Calculated properties

| Compound | Space group | System | Functional | Remark | Result |
|---|---|---|---|---|---|
| tetragonal Sc1 Si1 Zr1(100) surface | P4/nmm | 8.0 Å thick film | MACE-MPA-0 (machine-learned potential) | - | surface energy 1.5 J/m² |
| rhombohedral P3 Rb1 Zn4 | R3̄m | neutral Zn monovacancy (V_Zn) (4-fold site), pure-element reservoirs, 32-atom supercell | MACE-MPA-0 (machine-learned potential) | - | formation energy 0.9 eV |
| orthorhombic Ga4 In1 La2 Pd3 | C222 | Ga-site Pb (Pb_Ga) (site 1 of 3), 1 out of 12 | SevenNet-0 (machine-learned potential) | doubtful: it relaxed to a cell whose proportions differ from the given one's by over 8% | substitution energy 0.6 eV |
| monoclinic Ga2 In3 N8 Y3 | Pm | neutral In monovacancy (V_In) (site 3 of 3), pure-element reservoirs, 32-atom supercell | r²SCAN+D3(BJ) | - | formation energy 6.4 eV |